Calculated properties

When a Ru atom (in a molecule with no bond to the surface; bonded to 7 C) of intact adsorbed tricarbonyl(1,3-cyclohexadiene)ruthenium on amorphous Al2O3 with 7.2 OH per nm² (coverage 0.90 per nm²) is calculated with HSE06 ΔSCF on r²SCAN+rVV10 geometries (remark: not checked against measurements; one small patch, and a learned potential made the glass; the surface is metastable, as it has a lower form; less sure for a transition metal in a compound), the core-level Ru 3d5/2 binding-energy shift (relative to Ru bonded to 7 C in gaseous Ru(chd)(CO)3) is -0.17 eV.
When a surface Ru atom (bonded to H, 6 Al and 4 Ru, and to C and Pt of the adsorbate; 0.3 Å above the adsorbate-free surface's top heavy atom) beside intact adsorbed Pt(MeCp)Me3 on clean (110)-oriented RuAl surface (surface coverage 1.00 nm⁻²) is calculated with r²SCAN ΔSCF on r²SCAN+rVV10 geometries (remark: its lab check passed, but had no case like this; partly dissociated, with a bond stretched by over 18%; at best metastable, as a reacted form is lower), the core-level Ru 3d5/2 binding-energy shift (relative to the substrate's own line) is 0.36 eV, the initial-state part of the Ru 3d5/2 shift (relative to the substrate's own line) is 0.49 eV and the final-state (screening) part of the Ru 3d5/2 shift (relative to the substrate's own line) is -0.13 eV.